{"compound": "MoSi2-type Ti2Pd", "space_group": "I4/mmm", "method": "PET-OMAD-S (machine-learned potential)", "remark": "without LO-TO splitting", "highest-frequency Γ mode without LO–TO splitting [1/cm]": 310}
{"compound": "Cu8Ga", "space_group": "I4/mmm", "method": "PET-OMat-S (machine-learned potential)", "remark": "without LO-TO splitting", "highest-frequency Γ mode without LO–TO splitting [1/cm]": 212}
{"compound": "YRhSi", "space_group": "P4/nmm", "method": "PBEsol", "remark": "without LO-TO splitting", "highest-frequency Γ mode without LO–TO splitting [1/cm]": 347}
{"compound": "Ti6PdSb", "space_group": "Pm-3", "method": "MACE-MPA-0 (machine-learned potential)", "remark": "without LO-TO splitting", "highest-frequency Γ mode without LO–TO splitting [1/cm]": 281}